| crystal | space group | method | electron effective mass [mₑ] |
|---|---|---|---|
| BiVBaO6 | P312 | DFT (PBEsol) | 0.50 |